Computed values

SnGe in P21/m was studied in PBE+D3, where its near-Fermi-level density of states (DOS, window half-width ≈ 0.4 eV) equals 0.109 states/eV per atom.
MoWN2 in P3m1 was studied in r²SCAN+rVV10+SOC, where its near-Fermi-level density of states (DOS, window half-width ≈ 0.4 eV) equals 0.641 states/eV per atom.
A neutral O vacancy (VO) (next to 3 Nb) in WNbO4 in P-6m2 (24-atom cell) was studied in DFT-r2SCAN (remark: doubtful), where its near-Fermi-level density of states (DOS, window half-width ≈ 0.4 eV) equals 0.318 states/eV per atom.
A neutral Ga vacancy (next to 3 N) in Ga4N2PAs in P3m1 (32-atom cell) was studied in DFT-PBEsol, where its near-Fermi-level density of states (DOS, window half-width ≈ 0.4 eV) equals 0.226 states/eV per atom.
Al substituting for Nb in NbC in F-43m (1 in 16) was studied in TPSS, where its near-Fermi-level density of states (DOS, window half-width ≈ 0.4 eV) equals 0.470 states/eV per atom.
Si-site Al (AlSi) in NbSiC2 in R3m (25% Al) was studied in DFT-PBE, where its near-Fermi-level density of states (DOS, window half-width ≈ 0.4 eV) equals 0.353 states/eV per atom.
Within r²SCAN+rVV10, Mg4P2Se in P4/mmm is found to have a near-Fermi-level density of states (DOS, window half-width ≈ 0.4 eV) of 0.361 states/eV per atom.
A neutral Mo vacancy in LaMo6S8 in R-3 (30-atom cell) was studied in DFT-PBEsol (remark: doubtful: the average over energy may be far from the value at the Fermi level itself, and can even change the other way), where its near-Fermi-level density of states (DOS, window half-width ≈ 0.4 eV) equals 0.308 states/eV per atom.
Cd substituting for Pd in LaPd2As2 in I4/mmm (1 in 10) was studied in DFT-PBEsol, where its near-Fermi-level density of states (DOS, window half-width ≈ 0.4 eV) equals 0.392 states/eV per atom.
Within r²SCAN+rVV10, Nb-site W (WNb) in Co3Nb2Ta in P4/mmm (1 in 8) is found to have a near-Fermi-level density of states (DOS, window half-width ≈ 0.4 eV) of 0.500 states/eV per atom, a spin polarisation in the vicinity of the Fermi level of 38.26 %, a net μ_spin per cell of 22.55 μ_B and a maximum site-projected spin moment of 1.728 μ_B.
Within DFT (LDA), a neutral Ni self-interstitial (Ni_{i}) in NiRuTi2Si2 in R-3m (24-atom cell) is found to have a near-Fermi-level density of states (DOS, window half-width ≈ 0.4 eV) of 0.650 states/eV per atom.
Within PBE+D3(BJ), Se-site P (PSe) (site 2 of 3) in PtHfSe3Te in P3m1 (under -1% of biaxial strain in the (0001) plane, 16.7% P) is found to have a near-Fermi-level density of states (DOS, window half-width ≈ 0.4 eV) of 0.306 states/eV per atom.